zincblende Al0.67Sc0.33N containing substitutional Ca (4.17 at.%, cation basis) and O (4.17 at.%, anion basis) (zero pressure, one Al30Sc16Ca2N46O2 SQS) was studied in r2SCAN+rVV10, where its mean Bader charge of Al equals 2.48 e, its mean Bader charge of Sc equals 1.87 e, its mean Bader charge of Ca equals 1.43 e, its mean Bader charge of N equals -2.26 e and its mean Bader charge of O equals -1.53 e.